clean Si(001) 2×1, neutral S atom on Si's site, in-plane supercell area 2.36 nm² / RPBE//r²SCAN+rVV10 (remark: r2SCAN+rVV10 missed its lab check; its electronic state is in doubt; the reference's carrier lies at the surface, so it depends on that one's depth) / segregation energy from the ninth to the third atomic layer (under a dimer row), negative if favourable -0.99 eV / segregation energy from layer 9 to layer 4 (between dimer rows), negative if favorable -0.23 eV
clean Si(001)-2×1 at an in-plane strain of +3.0%, neutral Al atom on Si's site, in-plane supercell area 2.51 nm² / HSE06-D3(BJ)//r²SCAN+rVV10 (remark: r2SCAN+rVV10 missed its lab check; a bare dimer is flat rather than buckled in some state; a structure isn't fully relaxed; includes a rearrangement of the surface; its electronic state is in doubt; on this stretched face a flat dimer may be lower; the reference has a trapped carrier, so it depends on that one's depth) / segregation energy from the ninth to the third atomic layer (under a dimer row), negative if favourable -0.85 eV / segregation energy from layer 9 to layer 4 (beneath a dimer row), negative if favorable -1.09 eV
clean Si(001)-2×1 at an in-plane strain of +3.0%, neutral Te atom on Si's site, in-plane supercell area 2.51 nm² / RPBE//r²SCAN+rVV10 (remark: r2SCAN+rVV10 missed its lab check) / segregation energy from the ninth to the third atomic layer (under a dimer row), negative if favourable -0.70 eV